First-principles data

- the reaction AlH* → Al* + H* on Al/Ru-terminated RuAl(110): harmonic transition-state theory on r2SCAN+rVV10//rev-vdW-DF2 (remark: the same calculation in rev-vdW-DF2 missed its lab check on barriers; the slab's lower magnetic state isn't used) log10 of the backward rate constant in site⁻¹ s⁻¹ at 300 °C and unit coverages 11.0
- fluorinated β-Ga2O3(010), with 2.9 terminal F and 8.7 bridging F per nm², etch step HCl(g) → Cl (on 1 Ga) + H (on 1 O) (HCl splitting its H-Cl bond, starting over Ga and O), 1.37 nm² cell: rev-vdW-DF2//r2SCAN+rVV10 (remark: not checked against measurements; the surface is metastable, as it has a lower form) binding energy of the reactant to the surface (negative if bound) -0.62 eV, product energy relative to the separated reactants -0.55 eV, lowest-energy-product ΔE for the same dissociation, from separated reactants, bonding may differ from the equation -0.90 eV
- bare Si(100), with buckled dimers (p(2×2)), reaction GaEt3 → GaEt2* + Et* (dissociative adsorption), 1.18 nm² cell: rev-vdW-DF2//r2SCAN+rVV10 (remark: not checked against measurements) initial-state adsorption energy ΔE_ads (negative if energetically favourable) -1.29 eV, reaction energy ΔE (separated reactants → product) -2.94 eV, ΔEr (separated reactants → product) at the best site found -3.12 eV
- Pd2Al3 in P-3m1, freestanding 0.63-nm-thick (11-20)-oriented thin film, 3-layer slab at 300 K, current in the [0001] direction, from site projections within atomic spheres: r²SCAN layer-resolved ballistic conductance fraction (layer 1 from the top, mixed Al–Pd plane) 34.3 %, layer-resolved ballistic conductance fraction (layer 2 from the top, mixed Al–Pd plane) 31.4 %
- Cu in Fm-3m, (100) cleavage with Ta replacing Cu atoms at the fracture plane, 1 Ta per 4 primitive in-plane unit cells (planar density 3.92 × 10¹⁴ cm⁻²), electrically neutral cell, fracture plane between layers initially 1.79 Å apart: RPBE on rescaled r2SCAN geometries (remark: not checked against measurements) relaxed work of separation W_sep (both surfaces combined) 2.94 J m⁻²
- α-quartz SiO2 in P3221, interstitial B, net spin 0 μB at charge -1 and 1 μB at charge -2, in a metastable form at charge -2: HSE06 (remark: such values missed their lab check) energy released on relaxing charge state -1 from the equilibrium geometry of charge state -2 to its own 1.30 eV, SHR in charge state -1, from the geometry of charge state -2 42, accepting-mode phonon energy ħΩ for charge state -1, along the -1/-2 configuration coordinate 25 meV, energy released on relaxing charge state -2 from the equilibrium geometry of charge state -1 to its own 1.28 eV, SHR in charge state -2, from the geometry of charge state -1 34, accepting-mode phonon energy ħΩ for charge state -2, along the -1/-2 configuration coordinate 30 meV
- bare bixbyite Y2O3(111), reaction YCl3* + DME(g) → YCl3(DME)* (DME = 1,2-dimethoxyethane) at a top Y atom (originally bonded to 5 O), 1.94 nm² cell: RPBE//r2SCAN+rVV10 (remark: not checked against measurements; a state may be metastable) reaction energy ΔE for taking up the ligand 0.25 eV
- Zn/Sn co-doped rocksalt AlN with 12.5% Zn and 12.5% Sn on the cation sites, 0 GPa, Al36Zn6Sn6N48 quasirandom supercell, single configuration: r2SCAN+rVV10 (remark: this method missed its lab check) relative energy with respect to the wurtzite phase 397.6 meV per formula unit
- NH3 adlayer on the Ir(100) surface, supercell area of 1.19 nm²: rev-vdW-DF2 surface work function at 6.7 adsorbates/nm² 2.30 eV, average Bader charge per adsorbate at a coverage of 6.7 nm⁻² 0.04 e
- amorphous In-Zn mixed oxide with a molar In-to-Zn ratio of 1:5, Zn atom (bonded to 4 O; 3.22 Å from the defect) at an O vacancy with one H 2.6 Å away (charge +1; as H on metal; the missing O was bonded to 1 In and 3 Zn; the metals nearest to the vacant site are Zn at 2.4 Å, Zn at 2.6 Å, Zn at 2.7 Å, In at 2.9 Å and Zn at 3.1 Å): r²SCAN (remark: such values missed their lab check; a learned potential made the glass; includes a lasting rearrangement of the glass) C_Q(⁶⁷Zn) -11.5 MHz, quadrupolar asymmetry parameter ηQ 0.51
- reaction H2* → 2 H* on Cl-precovered (8.0 nm⁻²), Si-terminated tetragonal WSi2(112), supercell area of 1.24 nm²: harmonic transition-state theory on optB88-vdW//rev-vdW-DF2 (remark: the same calculation in rev-vdW-DF2 missed its lab check on clean surfaces' barriers; the surface itself rearranges; the layer rearranges into a lower form than its reference; the layer has a lower arrangement that the search missed; may include a further rebuilding of the surface; the products may have a lower form, or attract; the saddle is mainly another motion than the bond's breaking) log10 of the backward rate constant in site⁻¹ s⁻¹ at 300 °C and unit coverages 10.5
- hydroxylated α-Al2O3(0001), with 15.3 bridging OH per nm², band of the C-C stretch of CH bonded to two C and Ru (mixed with the bend of CH bonded to two C and Ru; scissor of CH2 bonded to two C; one mode per cell) at the reacting site after the step Ru(chd)(CO)3 → Ru(chd)(CO)2* + CO (chd = 1,3-cyclohexadiene), 1.4 nm² cell: r2SCAN+rVV10 (remark: such values missed their lab check in r2SCAN+rVV10; the product may have lower forms) harmonic vibrational wavenumber ν̃ 1471 cm^-1
- TaC in Fm-3m, Ga(C), chemical potentials bounded by the elemental phases or spontaneous vacancy formation, competing compounds not considered: PBEsol on r2SCAN geometries (remark: not checked against measurements) dissolution energy of Ga from bulk Ga (Ta-rich) 3.91 eV, dissolution energy of Ga from bulk Ga (C-rich) 4.34 eV
- a Si vacancy near the interface of SiO2 on Si0.75Ge0.25(110) strained to Si, 8.7 Å into the Si0.75Ge0.25 from interface 1, at a site bonded to 4 Si: HSE06 (remark: one site in one model; the defect moves or rebonds away from this site; a nearby site is lower; a lower state of another sort isn't counted; its rebonding leaves an atom further out short of a bond; not converged with the cell's size; this method missed its lab check; includes rebonding) vertical charge transition level above the Si0.75Ge0.25 VBM (charge -2 → -3) 1.49 eV, vertical charge transition level above the Si0.75Ge0.25 VBM (charge -3 → -2) 1.18 eV, configuration-coordinate difference ΔQ between the -2 and -3 charge states 12.0 amu^½ Å
- Si(110) with an overlayer of SiO2, O atom (bonded to 2 Si at 1.62 to 1.66 Å with an angle of 136°; 5.9 Å from the defect's centre; 0.2 Å into the amorphous SiO2 from the interface) at interstitial H (charge -1; 0.3 Å into the Si from the interface) in a stack: PBEsol ΔSCF on HSE06 geometries (remark: atoms' shifts narrowly missed their lab check; one small model of the interface) O 1s binding energy shift relative to the average inside the defect-free amorphous SiO2 -1.27 eV, initial-state contribution to the O 1s core-level shift relative to the mean line position inside defect-free amorphous SiO2 -0.19 eV, final-state shift ΔEFS(O 1s) vs. the mean line inside a-SiO2 without the defect -1.08 eV
- monoclinic ZrO2 in P21/c, Sr on Zr's site next to a vacancy of O, charge -1, spin 1/2, on the O site with 3 Zr at a mean 2.09 Å, about C1 symmetry, nucleus: O with 3 Zr at 2.07 to 2.15 Å, 2.15 Å from the atom with the most spin: DD-PBE0 on HSE06 geometries isotropic ¹⁷O hyperfine constant A_iso -5.96 MHz, ¹⁷O anisotropic HFCC A_aniso (A∥ = A_iso + 2A_aniso) -2.38 MHz, local spin population from Voronoi analysis 0.036 electrons
- bare Al(111), ordered monolayer of the thiol C11H24S (R-SH → RS* + ½ H2, R = undecyl), 4.15 molecules per nm², 2 per cell: rev-vdW-DF2 (remark: this kind of calculation missed its lab check; such tilts were far too large) mean chain tilt from the substrate normal 42 deg
- Ga3AlP4 in P-43m, Mn on Ga's site, an ordered alloy, with the pure elements as reservoirs: HSE06 (remark: a hybrid suits this metal reservoir poorly; not checked against measurements) midgap formation energy 0.03 eV, stable charge state q at midgap EF -1 e, defect formation energy ΔHD,q (q = +1, EF = EV) 0.75 eV, defect formation energy ΔHD,q (q = 0, EF = EV) 0.76 eV, defect formation energy ΔHD,q (q = -1, EF = EV) 1.17 eV
- aqueous Si-Si bond oxidation reaction Si(SiH3)(OH)2-SiH3 + Cl2 (cluster model of silicon), 3 additional explicit water molecules, 1 M etchant, single-step oxidation: LC-ωPBE-D3(BJ)/SMD//B3LYP-D4 (remark: this method missed its lab check) largest free energy barrier at 25 °C measured from the reactants or any preceding minimum 79.5 kJ mol⁻¹, log10 of the Eyring rate constant per bond (s⁻¹) at 25 °C and 1 M etchant -1.1
- HfO2 in Pca21, nearest-neighbor N(O)–N(O) pair, lowest formation energy configuration for each q: DD-r2SCAN (remark: the supercell may bias an open shell's anisotropy; not checked against measurements) lowest principal value of the elastic dipole tensor for q = +1, EF = E_VBM (positive = expansive) 1.5 eV, middle eigenvalue of the elastic dipole tensor, charge state +1, EF at the valence band maximum (positive for lattice expansion) 8.0 eV, largest elastic dipole eigenvalue at charge +1, Fermi energy at the valence-band maximum (positive if the lattice expands) 15.0 eV
- amorphous Ga-Zn mixed oxide with a molar Ga-to-Zn ratio of 2:1, Zn atom (neighbours O at 2.03, 2.03, 2.05, 2.06 and 2.11 Å; nearest metal Ga at 2.77 Å; 2.63 Å from the defect) at interstitial H (charge +1; as a hydroxyl; nearest metals Ga at 2.4 Å, Zn at 2.5 Å, Zn at 2.6 Å, Ga at 2.7 Å and Ga at 3.0 Å): r²SCAN (remark: not checked against measurements; a learned potential made the glass; includes a lasting rearrangement of the glass; without the cell's charged background, about 0.2 eV higher per unit of positive charge; with the core hole its sign may differ) initial-state chemical shift of the Zn 1s binding energy from its mean in the defect-free film -0.32 eV, initial-state contribution to the Zn 1s binding energy shift, referenced to the same atom with no defect present -0.49 eV
- amorphous In-Ga oxide (In:Ga = 1:1), In atom (bonded to 5 O; 3.63 Å from the defect) at an O vacancy (charge 0; the missing O was bonded to 3 In and 1 Ga; nearest metals In at 1.7 Å, Ga at 1.8 Å, In at 2.2 Å, In at 2.6 Å and Ga at 3.0 Å): r²SCAN (remark: not checked against measurements; a learned potential made the glass; with the core hole its sign may differ) initial-state chemical shift of the In 1s binding energy from its mean in the defect-free film 0.07 eV, initial-state contribution to the In 1s binding energy shift, referenced to the same atom with no defect present 0.09 eV
- AlN (0001) bearing three F atoms for each four Al atoms of the top layer, recoil ejection of N from the surface, N knocked outward at 0° to the surface normal, starting 2.23 Å below the highest atom, 4 N-Al bonds to the substrate, 1.00 nm² supercell at 0 K: r²SCAN mean N–Al anchoring bond length, pre-kick 1.94 Å, pre-kick Bader charge of the kicked N -2.36 e, average Bader charge on the bonded Al neighbours prior to recoil 2.42 e
- BN in F-43m, N(B), overall spin moment 0 μB when the defect charge is +2, 1 μB when it is +1: r²SCAN (remark: such values missed their lab check) energy released on relaxing charge state +2 from the equilibrium geometry of charge state +1 to its own 1.17 eV, SHR in charge state +2, from the geometry of charge state +1 14, accepting-mode phonon energy ħΩ for charge state +2, along the +2/+1 configuration coordinate 77 meV, energy released on relaxing charge state +1 from the equilibrium geometry of charge state +2 to its own 2.51 eV, SHR in charge state +1, from the geometry of charge state +2 29, accepting-mode phonon energy ħΩ for charge state +1, along the +2/+1 configuration coordinate 85 meV
- Al substituting for Co at the coincidence interface of Si-terminated CoSi2(111) with N-terminated wurtzite AlN(000-1), one impurity atom per 1.10 nm², near-coincidence match of 9:13 surface cells, in-plane rotation 13.9°, misfit accommodated by straining AlN 0.7% and 0.7%: RPBE (remark: not checked against measurements; an idealized interface, with no sites tried inside the AlN) segregation energy at the most stable site, relative to a substitutional site in bulk CoSi2 (negative = favorable segregation) -1.95 eV
- Cu2Al3 in P-3m1, freestanding 0.5-nm-thick (0001)-oriented thin film, 5-atomic-layer slab, both surfaces Al-terminated, unrelaxed spacing of 0.95 Å to the subsurface Cu layer, T = 300 K, transport along [1-100]: r²SCAN (remark: not checked against measurements) Sharvin conductance per unit width 7.41 G₀/nm, ballistic conductance per unit cross-sectional area 1.15 ×10¹⁵ S/m², ballistic conductance per area normalized to the bulk value 2.06, fraction of bulk conductivity at the same constant scattering time 2.08
- an antiparallel bilayer of CdI2-type CaCl2 in AbC AcB stacking, sites lettered from the bottom, anions in capitals: rev-vdW-DF2 (remark: not checked against measurements) perpendicular distance between facing atomic planes of neighbouring layers 2.936 Å, electrostatic potential of the top vacuum region relative to the bottom one -68.2 mV, rigid-layer shear mode frequency 21.8 cm^-1, rigid-layer breathing mode frequency 38.2 cm^-1, difference in mean electrostatic potential at the atomic sites (upper layer minus lower) -64.5 mV
- IrF6* on Si-terminated IrSi(011) (b < a < c) at a preadsorbed F coverage of 5.1 nm⁻², supercell area of 1.57 nm²: optB88-vdW//rev-vdW-DF2 (remark: the same calculation in rev-vdW-DF2 missed its lab check on clean surfaces; an adsorbed state may be short-lived; it may split as it lands) change in E_ads with respect to the pristine surface (positive = less strongly bound) 2.95 eV
- ordered Hf0.5Zr0.5O2 in Pc, nearest-neighbor O(i)–Si(Hf) pair, polar orthorhombic phase, Hf and Zr in alternate (001) planes, charge +1, spin 1/2, about C1 symmetry, nucleus: Hf with 7 O at 2.02 to 2.28 Å, 3.1 Å from the atom with the most spin: HSE06 (remark: this charge is never the stable one; the isotropic part lacks core polarization) ¹⁷⁷Hf HFC principal value Aii (lowest in magnitude) 8.73 MHz, hafnium-177 hyperfine interaction tensor eigenvalue with the middle absolute value 8.88 MHz, ¹⁷⁷Hf A-tensor eigenvalue of largest magnitude 22.4 MHz
- In4AsP3 in P-43m, Br on P's site, an ordered alloy, with the pure elements as reservoirs: r2SCAN+rVV10 with HSE06 band edges (remark: not checked against measurements) midgap formation energy -0.04 eV, stable charge state q at midgap EF 2 e
- gaseous NbF5(OH2), name: aquapentafluoroniobium: G0W0@ωB97X-D3(BJ)//ωB97X-D3(BJ) (remark: not checked against measurements) binding energy of the occupied level numbered 7 from the HOMO, degenerate sets counted once 16.9 eV, binding energy of the occupied level numbered 8 from the HOMO, degenerate sets counted once 17.6 eV, binding energy of the occupied level numbered 9 from the HOMO, degenerate sets counted once 18.4 eV, binding energy of the occupied level numbered 10 from the HOMO, degenerate sets counted once 21.5 eV, binding energy of the occupied level numbered 11 from the HOMO, degenerate sets counted once 34.9 eV, binding energy of the occupied level numbered 12 from the HOMO, degenerate sets counted once 35.5 eV
- the second intermediate in the aqueous cleavage of the Ge-Si bond of Ge(SiH3)(OH)2-SiH3 (a cluster model of SiGe) by water, 4 further explicit waters, in pure water, associative path; at this point: with the bond broken and a new group on the center: B3LYP-D4/C-PCM length of the Ge–Si bond to the leaving group 4.082 Å